Simulation summary

Formula & Space group & System & Functional & Remark & Result \\
\hline
KPd2Br4Cl & Cc & - & HSE06 & - & theoretical band gap 2.07 eV \\
CuSeTaTe$_{2}$ & Pnma & - & r2SCAN+D4 & - & net moment 0.00 μB per atom \\
K$_{3}$CoO$_{3}$Br & P6$_{3}$/m, no. 176 & - & r2SCAN+U & - & volume 21.3 Å³ per atom \\
Ta$_{3}$As$_{2}$Te$_{2}$ & R$\bar{3}$m, no. 166 & - & r2SCAN+rVV10 & - & volume 21.2 Å³ per atom \\
Sr$_{2}$AlRuO$_{6}$ & I4/mmm, no. 139 & - & r2SCAN & - & largest atomic moment 1.42 μB; magnetisation 0.00 T; lead of parallel spins over the best other order -113 meV per magnetic atom \\
Cs$_{3}$EuBr$_{3}$Cl$_{2}$ & Pc, no. 7 & - & PBE & - & energy of formation -1.94 eV per atom \\
GdPdSb & P6$_{3}$mc, no. 186 & - & r2SCAN & - & shear modulus 43 GPa; Young's modulus 112 GPa \\
Cs$_{3}$LiSn$_{4}$ & Cmcm, no. 63 & - & r2SCAN with spin-orbit coupling & - & band gap with spin-orbit coupling in r2SCAN 1.06 eV \\
Hf$_{5}$Sn$_{2}$Te$_{2}$S$_{10}$ & C2/m, no. 12 & NSP calculation & r2SCAN+rVV10 & - & density 5.89 g/cm³; cohesive energy 5.43 eV/atom \\
HoNbBS & P63mc & - & PBE & 4f moments left out & net moment 0.00 μB per atom \\
Ti$_{3}$Ni$_{4}$Sb$_{4}$ & I$\bar{4}$2m, no. 121 & - & PBE & - & density 7.00 g/cm³; cohesive energy 4.71 eV/atom \\
Pt2CuCd & P4/mmm & - & r2SCAN & - & centre of the filled Cu d states -2.32 eV \\
La$_{3}$TlC & Pm$\bar{3}$m, no. 221 & - & r2SCAN & - & net moment 0.00 μB per atom \\
LiSiBO4 & P1 & - & r2SCAN & - & electronic permittivity by r2SCAN 2.61 \\
Ra$_{3}$CoO$_{4}$ & C2/c, no. 15 & - & r2SCAN+U & - & energy of formation -2.31 eV per atom \\
Br$_{6}$Cs$_{2}$Th & Fm$\bar{3}$m & compare: mixture & RPBE & - & volume in RPBE 50.32 Å³ per atom; formation energy in RPBE -1.880 eV per atom \\